A Ti dopant on a Zr site (Ti_Zr) in Zr6C2N in P-31m (substituted fraction x = 1/18) was studied in hybrid DFT (HSE06) (remark: doubtful: the cells may differ in a second way, such as a distortion that only some of them made, so their differences needn't come from the stated change), where its N(E) within ~0.4 eV of E_F equals 0.514 states/eV per atom.